First-principles data

Formula  Space group  Theory  Result
SrIr<sub>6</sub>In<sub>12</sub>  R-3m  r²SCAN  closest Ir–In contact distance 2.69 Å; closest Sr–In contact distance 3.56 Å
CsK<sub>4</sub>CuSb<sub>2</sub>  R-3m  r2SCAN+rVV10  closest Cu–Sb contact distance 2.47 Å; closest K–Sb contact distance 3.53 Å; closest K–Cu contact distance 3.54 Å; closest Cs–K contact distance 3.73 Å
BaCa<sub>2</sub>Cu  Cmcm  r²SCAN  closest Ca–Cu contact distance 3.02 Å; closest Ba–Cu contact distance 3.25 Å
Sr<sub>2</sub>Ca<sub>2</sub>Pd<sub>15</sub>  R-3m  r²SCAN  minimum Pd–Pd interatomic distance 2.67 Å; closest Ca–Pd contact distance 2.81 Å; closest Sr–Pd contact distance 3.22 Å
C<sub>6</sub>H<sub>18</sub>Cl<sub>2</sub>O<sub>6</sub>P<sub>2</sub>Pd  Cc  r2SCAN+rVV10  closest H–C contact distance 1.09 Å; closest C–O contact distance 1.45 Å; closest P–O contact distance 1.58 Å; closest Pd–P contact distance 2.22 Å; closest Pd–Cl contact distance 2.36 Å
arsenic trisulfide (As<sub>2</sub>S<sub>3</sub>)  C2/m  r2SCAN+rVV10  closest As–S contact distance 2.28 Å
K4BeP2  R-3m  r2SCAN+rVV10  closest Be–P contact distance 1.98 Å; closest K–P contact distance 3.24 Å
NbMnPd14  P4/mmm  r²SCAN  closest Nb–Pd contact distance 2.73 Å; minimum Pd–Pd interatomic distance 2.73 Å; closest Mn–Pd contact distance 2.74 Å